{"compound": "MgZnO2:W (space group Pmc2₁) with W substituting 12.5% of Zn, [W_Zn] = 2.6×10²¹ cm⁻³", "system": "ordered alloy, periodic array of neutral dopants, at the undoped r2SCAN lattice, second-lowest competing form, site symmetry 1", "method": "r2SCAN meta-GGA", "remark": "not checked against measurements", "energy relative to the preferred form with site symmetry m [eV]": 0.34, "average bond length around W [Å]": 2.014, "minimum nearest-neighbour distance of W [Å]": 1.815, "longest bond length around W [Å]": 2.133, "off-site displacement of the tungsten atom [Å]": 0.43, "spin magnetic moment per dopant atom [Bohr magnetons]": 2}
{"compound": "defect complex of an oxygen vacancy and an added nitrogen atom near the a-HfO2/a-InGa3Zn2O8 heterointerface", "system": "depth in a-InGa3Zn2O8 = 1.4 Å, relative to interface 1", "method": "HISS", "remark": "one site in one model; the glass itself may hold the carrier; the defect moves or rebonds away from this site; a nearby site is lower; a lower state of another sort isn't counted; includes a wider rearrangement of the stack; an unsure charge correction; the same calculation in HSE06 missed its lab check", "Fermi level above the amorphous InGa3Zn2O8 VBM at which charge states +3 and +1 have equal formation energy [eV]": 3.36}
{"compound": "fluorinated (-111)-oriented slab of monoclinic ZrO2 with 18.0 × 10¹⁴ fluorine atoms per cm²", "system": "reaction Zr(N2H4)* + N2H4(g) → Zr(N2H4)2* at a top Zr atom (originally bonded to 6 F; already out on the surface, 6.4 Å from its lattice site), rebuilt surface structure, A_cell = 1.33 nm²", "method": "HSE06-D3(BJ)//r2SCAN+rVV10", "remark": "not checked against measurements; a state may be metastable; includes a rearrangement of the surface; the surface has many rebuilt forms, and lower ones may exist; the surface is metastable, as it has a lower form", "reaction energy of the ligand's uptake [eV]": -1.92}
{"compound": "α-alumina", "system": "defect pair of a silicon atom occupying an aluminum lattice site and a calcium atom occupying an aluminum lattice site, charge -1, spin 1/2, about C1 symmetry, nucleus: O with 3 Al at 1.79 to 1.91 Å, 2.3 Å from the atom with the most spin", "method": "PBEsol on HSE06 geometries", "remark": "this charge is never the stable one", "Fermi contact hyperfine coupling a_iso of ¹⁷O [MHz]": -83.6, "anisotropic part b of the ¹⁷O hyperfine interaction (A∥ = a_iso + 2b) [MHz]": -9.73, "oxygen-17 quadrupole coupling constant (QCC) [MHz]": 2.00, "spin density integrated over the atom's Voronoi cell [electrons]": 0.075}
{"compound": "clean AlN(10-10)", "system": "Al atom (in C4H10Al; bonded to 2 C, and to 2 N of the surface) of reacted AlEt3 (split into C4H10Al (on Al and N) and C2H5 (on Al)), θ = 1.08 nm⁻²", "method": "HSE06 ΔSCF on r2SCAN+rVV10 geometries", "remark": "not checked against measurements; other products may be lower", "shift in Al 2p3/2 binding energy from that of Al bonded to 3 C in triethylaluminium vapour [eV]": -0.50}
{"compound": "thermal ALD of NiSi on Ni/Si-terminated NiSi(010) (axes b < a < c) from Ni(tmeda)Cl2, then SiH4", "system": "doses: 10 Pa for 2 s then 100 Pa for 10 s, with 5 s purges, tmeda: tetramethylethylenediamine", "method": "a mean-field microkinetic model on optB88-vdW//rev-vdW-DF2 (worse than guessing on published processes)", "remark": "this model missed its lab check; growth from the precursor alone may be false; the model has no sink for the precursor's carbon, so any that stays limits growth; some by-products' volatility is assumed; saturation is unsure, as dense layers rebuild the surface; a dose's limit may be the assumed depth at some temperatures", "ALD window lower temperature limit, 50–400 °C scan [°C]": 50}
{"compound": "polar orthorhombic hafnium oxide", "space_group": "No. 29", "system": "defect pair of interstitial oxygen and a titanium atom occupying a hafnium lattice site, charge -1, spin 1/2, about C1 symmetry, nucleus: O with 1 O at 2.02 Å and 3 Hf at 2.06 to 2.35 Å, part of the defect and with the most spin", "method": "HSE06 hybrid DFT", "remark": "this charge is never the stable one; the electron may be partly the host's own", "¹⁷O principal hyperfine coupling constant (smallest in magnitude) [MHz]": 26.1, "intermediate-magnitude principal value of the ¹⁷O hyperfine tensor [MHz]": 27.1, "oxygen-17 hyperfine interaction tensor eigenvalue farthest from zero [MHz]": -242, "core-polarization contribution to the ¹⁷O isotropic hyperfine coupling constant [MHz]": 77.1}
{"compound": "α-cristobalite SiO2(101) with 4.9 single silanols per nm²", "system": "band of the bend of CH bonded to two C and Zr (mixed with the C-C stretch of CH bonded to two C and Zr; the 4th highest in wavenumber of 6 such; 2 modes per cell) at the reacting site after the step O-SiMe3* + ZrCp(NMe2)3 → O-Zr(C5H5)(NMe2)2* + SiMe3(NMe2) (earlier: SiMe3(NMe2) binds at O-H and loses NMe2 as HNMe2), 1.6 nm² cell", "method": "rev-vdW-DF2", "remark": "not checked against measurements; the product may have lower forms", "per-cell infrared absorption intensity for light polarized normal to the surface [km/mol]": 32}
{"compound": "polar Pca2₁ phase of ZrO2 with 6.25 cat.% Y and 3.12 cat.% Mo", "system": "zero external stress, one Zr29Y2MoO64 SQS supercell, one domain, index 1 for the long axis and 3 for the polar axis, pointing along P relative to fluorite", "method": "DFT-LDA", "remark": "not checked against measurements", "e33 piezoelectric coefficient [C/m²]": -1.87, "e31 piezoelectric coefficient [C/m²]": -1.43, "e32 piezoelectric coefficient [C/m²]": -1.79, "e15 piezoelectric coefficient [C/m²]": -0.18, "e24 piezoelectric coefficient [C/m²]": 0.82}
{"compound": "N dangling bond (backed by two Si) with O in place of the N near the interface of Si3N4 on the polar faces of GaN", "system": "GaN(0001)/a-Si3N4, Ga face, interface 1, distance 2.7 Å into a-Si3N4", "method": "HISS", "remark": "one site in one model; not checked against measurements", "passivation reaction energy (exothermic negative), exchanging atoms with O2 and N2 gas molecules, Fermi level at mid-gap of GaN [eV]": -4.87}
{"compound": "cubic aluminum arsenide", "system": "zirconium atom occupying an aluminum lattice site, q = +1", "method": "r2SCAN + T-matrix", "remark": "not checked against measurements; the defect's scattering is probably a little low; a charged defect's resonance can depend on the cell's size", "lowest-lying phonon scattering resonance frequency, phase-shift derived, sharp or broad [THz]": 2.1}
{"compound": "added Ag atom in a-Al2O3", "system": "charge state 0, averaged over the lowest-energy site in each cell", "method": "DD-PBE0 on r2SCAN geometries", "remark": "not checked against measurements; a learned potential made the glass; the glass settled further in some cells", "solution energy referenced to the isolated Ag atom [eV]": 0.48}
{"compound": "solution-phase equilibrium [Ru(C2H3O2)2(H2O)4]⁺ ⇄ [Ru(C2H3O2)2(OH)(H2O)3] + H⁺ (solvent: water)", "system": "ligand, in any protonation state: acetate", "method": "r2SCAN-D4/SMD//B3LYP-D4 with no outer waters and a literature proton hydration energy", "remark": "the same calculation in ωB97M-V/SMD missed its lab check; the method's mean absolute error on like measurements is 4.0 log units", "dissociation constant (pKa, 25 °C)": -0.2}
{"compound": "C", "space_group": "Fd-3m", "system": "Mg on C's site next to Si on C's site, charge +1, spin 1/2, about Cs symmetry, nucleus: C with 4 C at 1.52 to 1.55 Å, 2.34 Å from the atom with the most spin, mean of 2 alike", "method": "HSE06 hybrid DFT", "remark": "probably depends on the cell's size", "¹³C hyperfine tensor eigenvalue with the smallest absolute value [MHz]": 7.85, "¹³C hyperfine principal value A2 (intermediate in magnitude) [MHz]": 7.99, "¹³C hyperfine tensor eigenvalue with the largest absolute value [MHz]": 22.8, "core contribution to A_iso(¹³C) [MHz]": -5.12}
{"compound": "bixbyite yttrium oxide", "system": "germanium atom occupying an yttrium lattice site, on Y bonded to 6 O at 2.28 Å on average, magnetization 1 μB per cell at charge 0 and 0 μB per cell at charge -1", "method": "r2SCAN meta-GGA", "remark": "one charge is never the lowest (negative U); one vibration describes it poorly; such values missed their lab check", "Huang-Rhys parameter for charge state 0, from the relaxed geometry of charge state -1": 27, "effective phonon energy at charge 0, 0/-1 configuration coordinate [meV]": 43, "Huang-Rhys parameter for charge state -1, from the relaxed geometry of charge state 0": 54, "effective phonon energy at charge -1, 0/-1 configuration coordinate [meV]": 23, "emission bandwidth at 0 K for electron capture by a center of charge 0 [eV]": 0.45}
{"compound": "single W adatom on Mo(110) with Cr in a quarter of its top layer", "method": "transition-state theory on RPBE with PBEsol's prefactor", "remark": "not checked against measurements; the added element's arrangement is assumed; the prefactor is assumed, and may be tenfold off", "exchange rate per path with a surface atom at 25 °C [s⁻¹]": 3.9e-20, "exchange rate per path with a surface atom at 100 °C [s⁻¹]": 8.9e-14, "exchange rate per path with a surface atom at 250 °C [s⁻¹]": 1.6e-06, "exchange rate per path with a surface atom at 400 °C [s⁻¹]": 0.016}